Calculated properties

r2SCAN predicts that Ni on an interstitial site at the Shockley partial with a 30° angle between Burgers vector and dislocation line in Si (space group Fd-3m, cubic) (Burgers vector 1/6⟨112⟩, line along ⟨110⟩, glide plane (111), core structure: glide set, with its core atoms paired along the line, one defect per 15.4 Å of line) has a shortest interatomic distance to Ni at the core in charge state 0 of 2.28 angstrom, a Löwdin charge on Ni at the dislocation core in charge state 0 of 0.50 e, a distance of the lowest-energy site from the dislocation core centre, charge state 0 of 1.2 angstrom and an excess Voronoi volume of its most stable site in the clean dislocation core, for charge state 0 of 3.7 %.